Calculated properties

r2SCAN run on Ba-Pt-Al-In compound BaPtAlIn (Cm) finished: volume = 26.8 Å³ per atom
DD-RSH-CAM+SOC run on Ba₃P₂O₂Se₆ (P3̄m1), (0001) biaxial strain, ε = -1.5% finished: calculated bandgap energy = 2.51 eV
PET-OMAD-S (machine-learned potential) run on Mg-Ti-Ir-Al compound MgTiIrAl (F4̄3m) finished: bulk modulus B = 148 GPa
HSE12 run on Ca-Zn-Al compound CaZn₂Al₂ (Fmmm) finished: calculated bandgap energy = 0.00 eV
PBEsol run on Sc₄BSe₃ (Cmmm) finished: formation energy = -1.42 eV per atom
DD-r2SCANH run on Si₂I (R3̄m) finished: calculated minimum direct band gap = 1.725 eV
rVV10 run on Ge₂Sc₂Se₅ (R3m) finished: bulk modulus B = 34 GPa
PBEsol run on YGa4N5 (I4/m) finished: harmonic mean of the directional hole effective masses = 0.422 m₀
MACE-MPA-0 (machine-learned potential) run on TiHfSb (I4mm) finished: elastic constant C44 = 82.76 GPa, νH = 0.280, longitudinal wave velocity of the polycrystalline aggregate = 4.801 km s⁻¹, polycrystalline shear wave velocity = 2.652 km s⁻¹, Debye temperature derived from elastic moduli = 325.7 K
MACE-MPA-0 (machine-learned potential) run on Ba₅Bi₂OTe (P4/mmm) finished: elastic constant C44 = 12.33 GPa, νH = 0.266, longitudinal wave velocity of the polycrystalline aggregate = 3.016 km s⁻¹, polycrystalline shear wave velocity = 1.704 km s⁻¹, Debye temperature derived from elastic moduli = 164.4 K
PBEsol run on CdAl₄P₄Te (R3m), under uniaxial strain of -2% in the [112̄0] direction (remark: without LO-TO splitting) finished: maximum zone-center phonon frequency (no LO-TO splitting) = 438 1/cm
r2SCAN run on Rb2Sc2F4Br3Cl (I4mm) finished: static dielectric constant = 7.0
optB86b-vdW run on Zr-Mo compound Zr₅Mo₂ (I4/mmm) finished: volume = 20.1 Å³ per atom
r2SCAN run on PtTe2 (Fd-3m) finished: lowest zone-center optical phonon frequency (negative if imaginary) = 52.87 1/cm, average lattice thermal conductivity at 300 K = 12.03 W/(m·K), Tr(κL)/3 at 300 K with zero isotopic mass variance = 12.28 W/(m·K)
BLYP run on CuAl2-type FeSn₂ (remark: not the ground state) finished: magnetic moment per atom = 0.53 μB per atom
WC run on In₂SbAlP₃As (Pm) finished: D(E) averaged from about 0.4 eV below to about 0.4 eV above EF = 0.125 states/eV per atom